{"formula": "gaseous SeO2F2", "case": "name: difluorodioxoselenium", "xc": "binary-encounter-Bethe (BEB) theory on G0W0 levels//ωB97X-D3(BJ)", "remark": "this method missed its lab check", "total electron ionization (EI) cross-section maximum [Å²]": 7.87}
{"formula": "amorphous InZnO_x (In/Zn = 2/1)", "case": "Zn atom (bonded to 4 O; 3.13 Å from the defect) at an O vacancy holding one H (charge +1; as H on metal; the missing O was bonded to 3 In and 1 Zn; nearest metals In at 2.0 Å, Zn at 2.2 Å, In at 2.2 Å, In at 2.7 Å and Zn at 3.3 Å)", "xc": "r2SCAN", "remark": "not checked against measurements; a learned potential made the glass; without the cell's charged background, about 0.2 eV higher per unit of positive charge; with the core hole its sign may differ", "Zn 1s binding energy shift without final-state effects, relative to the Zn average in the defect-free film [eV]": -0.23, "Zn 1s binding energy shift without final-state effects, relative to the same atom in the absence of the defect [eV]": 0.00}
{"formula": "gaseous Ti(NEtMe)3", "case": "name: tris(ethylmethylamido)titanium", "xc": "binary-encounter-Bethe (BEB) theory on Hartree-Fock orbitals with an ωB97M-V threshold", "remark": "not checked against measurements", "kiz (Maxwellian, Te = 2 eV) [m³/s]": 1.3e-15}
{"formula": "C diffusion along the coincidence interface of Ru(0001) with two sheets of graphene", "case": "matched at 13:16 surface cells, rotated by 13.9°, graphene strained by -1% and -1%", "xc": "RPBE+D4", "remark": "the same calculation in r2SCAN missed its lab check; an idealized interface; its electronic state is unsure; its dispersion energy is unsure", "energy penalty for substitutional occupancy by C relative to its most stable state there [eV]": 0.86, "energy of the C interstitial relative to the lowest-energy C configuration there [eV]": 0.00}
{"formula": "bare (110) face of GaAs", "case": "N atom (bonded to 2 C and Ta, and to Ga of the surface) of intact adsorbed Ta(NMe2)5, surface concentration Γ = 0.74 nm⁻²", "xc": "PBEsol ΔSCF on r2SCAN+rVV10 geometries", "remark": "not checked against measurements", "ΔBE(N 1s) referenced to N with 2 C neighbors and one Ta neighbor in gaseous Ta(NMe2)5, 5-atom average [eV]": 0.23}
{"formula": "Y2Si2O7 glass", "case": "reaction Y-O + NH3 → Y-NH2 + H-O of one molecule with one Y-O bond, for cleavage of one typical Y–O bond of length 2.3 Å, Y center bound to 7 O, departing O bound to 1 Si and 3 Y, angles at O of 98°, 105° and 129° to the bond", "xc": "PBE0-D3(BJ) on r2SCAN+rVV10 geometries", "remark": "a learned potential made the glass", "computed Γ-point band gap of the cell before the molecule is introduced [eV]": 6.71, "computed Eg (supercell, Γ, pre-reaction complex) [eV]": 6.77}
{"formula": "bixbyite In2O3", "sg": "Ia-3", "case": "C on O's site next to Ga on In's site, in its lowest form at each charge", "xc": "DD-r2SCAN", "remark": "the supercell may bias an open shell's anisotropy; not checked against measurements", "lowest principal value of the defect elastic dipole, q = +3, Fermi energy at the valence-band maximum (expansion positive) [eV]": 8.2, "P2 (principal elastic dipole components ordered P1 ≤ P2 ≤ P3, positive = expansive), q = +3, EF = E_VBM [eV]": 13.4, "highest principal component of the elastic dipole tensor, P_max (charge state +3, Fermi level at the valence band maximum, positive for expansion of the host) [eV]": 23.0}
{"formula": "aqueous oxidation of the Si-As bond of SiH2(OH)-AsH2 (a cluster model of arsenic-doped silicon) by H2O2 with HF", "case": "1 mol dm⁻³ preassociated etchant, 3 further water molecules treated explicitly, oxidation in more than one elementary step", "xc": "r2SCAN-D4/SMD//B3LYP-D4", "remark": "this method missed its lab check; the change with temperature is unreliable", "decadic logarithm of the Eyring–Polanyi rate per bond in s⁻¹ at 80 °C with the pre-formed etchant complex at 1 mol dm⁻³": 4.3}
{"formula": "GaN(10-10), with one F on each top Ga and one H on each top N", "case": "etch step *GaF + *NH + HF(g) + H2O(g) → *GaF-F + *NH-H + H2O(g) (HF splitting its H-F bond over GaF and NH, with H2O as the proton's relay), 0.99 nm² cell", "xc": "r2SCAN+rVV10", "remark": "not checked against measurements", "combined adsorption energy E_ads of both molecules in the pre-reaction complex (negative if favourable) [eV]": -1.41, "ΔE (separated reactants → separated products) [eV]": 0.71, "E(adsorbed products) − E(separated reactants) [eV]": -0.15, "desorption energy E_des of the volatile product [eV]": 0.86}
{"formula": "product complex of the gas-phase protolysis Mo((CH3)3CN)2(N(CH3)2)2 + CH3CH(CH3)OH → Mo(CH3CH(CH3)O)((CH3)3CN)2(N(CH3)2) + HN(CH3)2", "case": "2S+1 = 1", "xc": "ωB97X-D3(BJ)", "H-N internuclear distance for the bond formed in going from reactants to products [Å]": 1.01, "H-N Mayer bond order (bond formed by the reaction)": 0.93}
{"formula": "c-BN:Si (F-43m) with Si_B on 1.56% of B sites, 1.3×10²¹ cm⁻³", "case": "periodically repeated neutral dopants, lattice constants fixed at the undoped r2SCAN values, no SOC", "xc": "LAK on r2SCAN geometries", "remark": "the same calculation in HSE06 missed its lab check", "computed shift in band-gap energy when the undoped host is given as many electrons, balanced by a uniform positive background charge [eV]": -0.022, "conductivity effective mass of the undoped host with an equal electron concentration in jellium [m_e]": 0.425, "bare plasma frequency ωp of the dopant-free host with equally many electrons in jellium [eV]": 2.08}
{"formula": "the gas-phase oxidative addition Ir(hfac)(CO) + N2H4 → Ir(hfac)(NH2)2(CO)", "case": "hfac: hexafluoroacetylacetonate", "xc": "ωB97M-V//ωB97X-D3(BJ)", "remark": "this method missed its lab check on transition metals' reaction enthalpies", "ΔrH(298 K) [kJ mol⁻¹]": -224.0, "reaction free energy ΔG at 100 °C and 1 bar [kJ mol⁻¹]": -158.8, "reaction free energy ΔG at 200 °C and 1 bar [kJ mol⁻¹]": -141.5, "reaction free energy ΔG at 300 °C and 1 bar [kJ mol⁻¹]": -124.5, "reaction free energy ΔG at 400 °C and 1 bar [kJ mol⁻¹]": -107.7}